Computed values

Q: What does DFT-PBEsol give for GaZnLa (Imma, orthorhombic)?
A: The V/N is 20.4 Å³ per atom.

Task: estimate the DFT-PBEsol result for Zr2N2O (I4/mmm, tetragonal) (+2% biaxial strain in the (100) plane) (remark: without LO-TO splitting).
Answer: top zone-centre optical mode 717 cm-1

Q: What does hybrid DFT (HSE06) give for Ni2LaS4 (I41/a, tetragonal)?
A: The highest spin magnetic moment among all atomic sites is 0.549 Bohr magnetons.

Task: estimate the hybrid DFT (HSE06) result for TiNb2Pb3O9 (P-3m1, trigonal) (on the lattice of Ba3Nb2TiO9).
Answer: N(E) within ~0.4 eV of EF 0.272 states/eV per atom

Task: estimate the PBEsol+DMFT result for Cr5AlSi4 (P4/mmm).
Answer: largest paramagnetic-state d-shell local moment at long times 2.042 Bohr magnetons and max. instantaneous d moment 2.707 Bohr magnetons

Task: estimate the SevenNet-l3i5 (machine-learned potential) result for Sc6Ru3Pd2 (Immm).
Answer: formation energy per atom -0.66 eV atom⁻¹

Q: What does DFT-PBEsol give for SrLi2GeSe4 (I-42m, tetragonal)?
A: The elastic stiffness c33 is 47.58 GPa, the elastic stiffness c44 is 19.77 GPa, the VRH Poisson's ratio is 0.278, the polycrystalline longitudinal sound velocity is 3.832 km/s, the isotropic aggregate VS is 2.124 km/s and the elastic Debye temperature θD is 245.5 K.

Task: estimate the r2SCANh result for Al2Cd3S5Se (R3, rhombohedral) (on the lattice of Zn3Al2S5Se).
Answer: theoretical band gap 3.21 eV

Q: What does MACE-MPA-0 (machine-learned potential) give for GeSn3S7Se (R3m, rhombohedral) (remark: without LO-TO splitting)?
A: The top zone-centre optical mode is 311 cm-1.

Q: What does hybrid DFT (HSE06) give for Sm3S4 (I-43d, cubic)?
A: The total magnetic moment per atom is 2.29 μB per atom.

Q: What does r2SCANh give for cubic perovskite UKO3?
A: The V/N is 15.8 Å³ per atom.

Task: estimate the DFT (r2SCAN) result for Ni8Zn5HgGe2 (Cmmm).
Answer: unit-cell parameter a 6.446 angstrom, lattice parameter b 10.89 angstrom, lattice parameter c 5.588 angstrom, mass per unit volume 9.671 g/cm3, average distance from each atom to its closest neighbor 2.478 angstrom and shortest bond length from Ni to its first coordination sphere 2.445 angstrom